DFT results

Ti_Si substitutional defect at the (011) twin boundary of MnP-type NiSi, 1.51 solute atoms per nm²
functional: PBEsol
remark: not checked against measurements; the solute's site lies off the boundary plane
lowest segregation energy relative to the same kind of site in bulk NiSi (negative if bound): 0.07 eV